Within HSE06 hybrid DFT, a neutral Ca vacancy in CaIr2SiGe (P4/nmm) (30-atom cell) is found to have an average DOS within approximately ±0.4 eV of the Fermi level of 0.309 states/eV per atom. Zn2In3MnS8 (R-3m, #166) was studied in BLYP, where its average DOS within approximately ±0.4 eV of the Fermi level equals 0.169 states/eV per atom, its spin polarization ratio near the Fermi energy equals 72.33 % and its largest local spin magnetic moment μ_spin equals 3.694 μB. Within OFR2, the Si_Ga[0] defect in Ca2Ir2GaSi (P4mm, #99) (calculated in a cell of 24 atoms) is found to have an average DOS within approximately ±0.4 eV of the Fermi level of 0.422 states/eV per atom. Within vdW-DF3-opt1, the V_Zr[0] defect (9-fold site) in ZrRuSi (Cc, #9) (calculated in a cell of 36 atoms) is found to have an average DOS within approximately ±0.4 eV of the Fermi level of 0.438 states/eV per atom.